DFT results

r2SCAN+rVV10 gives AlH<sub>4</sub> (space group P-31m, no. 162) an Al 3p orbital occupancy per atom of 1.7, a barycentre of the filled part of the Al 3p band referenced to the valence band edge E<sub>v</sub> of -3.01 eV, a H 1s orbital occupancy per atom of 1.1 and a barycentre of the filled part of the H 1s band referenced to the valence band edge E<sub>v</sub> of -2.28 eV. r²SCAN predicts that Zr<sub>6</sub>Fe<sub>7</sub>Al<sub>16</sub> (space group Fm-3m, no. 225) has a Zr 4d orbital occupancy per atom of 3.2, an occupied Zr 4d band centre relative to E<sub>F</sub> of -1.78 eV, a Fe 3d orbital occupancy per atom of 6.9, an occupied Fe 3d band centre relative to E<sub>F</sub> of -2.08 eV, an Al 3p orbital occupancy per atom of 2.3 and an occupied Al 3p band centre relative to E<sub>F</sub> of -3.46 eV. r2SCAN+rVV10 gives C₆H₆AgN₃O₄ (space group P2₁/c) an Ag 4d orbital occupancy per atom of 9.8, a barycentre of the filled part of the Ag 4d band referenced to the valence band edge E<sub>v</sub> of -1.65 eV, a C 2p orbital occupancy per atom of 2.3, a barycentre of the filled part of the C 2p band referenced to the valence band edge E<sub>v</sub> of -6.13 eV, an O 2p orbital occupancy per atom of 4.7 and a barycentre of the filled part of the O 2p band referenced to the valence band edge E<sub>v</sub> of -3.92 eV. r2SCAN+rVV10 gives Rb2PbGeBr6 (space group P21/c) a Rb 4p orbital occupancy per atom of 6.0, a barycentre of the filled part of the Rb 4p band referenced to the valence band edge E<sub>v</sub> of -10.55 eV, a Pb 6s orbital occupancy per atom of 1.9, a barycentre of the filled part of the Pb 6s band referenced to the valence band edge E<sub>v</sub> of -7.47 eV, a Pb 6p orbital occupancy per atom of 1.4 and a Ge 4s orbital occupancy per atom of 1.9. r2SCAN+U+rVV10 gives KCrSn<sub>2</sub>Cl<sub>8</sub> (space group P-1, no. 2) a K 3p orbital occupancy per atom of 6.0, a barycentre of the filled part of the K 3p band referenced to the valence band edge E<sub>v</sub> of -12.27 eV, a Cr 3d orbital occupancy per atom of 4.5, a barycentre of the filled part of the Cr 3d band referenced to the valence band edge E<sub>v</sub> of -2.61 eV, a Sn 5s orbital occupancy per atom of 1.9 and a barycentre of the filled part of the Sn 5s band referenced to the valence band edge E<sub>v</sub> of -4.34 eV. r²SCAN predicts that Cu<sub>2</sub>ZrTeSe<sub>2</sub> (space group C2/m, no. 12) has a Te 5p orbital occupancy per atom of 4.4, a barycentre of the filled part of the Te 5p band referenced to the valence band edge E<sub>v</sub> of -2.77 eV, a Se 4p orbital occupancy per atom of 4.7 and a barycentre of the filled part of the Se 4p band referenced to the valence band edge E<sub>v</sub> of -3.60 eV. r2SCAN+U gives Ba<sub>2</sub>CoRuO<sub>6</sub> (space group I4/mmm, no. 139) a Ba 5p orbital occupancy per atom of 5.9, an occupied Ba 5p band centre relative to E<sub>F</sub> of -10.81 eV, a Co 3d orbital occupancy per atom of 7.0, an occupied Co 3d band centre relative to E<sub>F</sub> of -3.79 eV, a Ru 4d orbital occupancy per atom of 5.6 and an occupied Ru 4d band centre relative to E<sub>F</sub> of -4.52 eV. r²SCAN gives Rh<sub>2</sub>AgGa<sub>2</sub> (space group P4/mbm, no. 127) a Rh 4d orbital occupancy per atom of 8.5, an occupied Rh 4d band centre relative to E<sub>F</sub> of -2.36 eV, an Ag 4d orbital occupancy per atom of 9.8, an occupied Ag 4d band centre relative to E<sub>F</sub> of -4.72 eV, a Ga 4s orbital occupancy per atom of 1.1 and an occupied Ga 4s band centre relative to E<sub>F</sub> of -7.32 eV.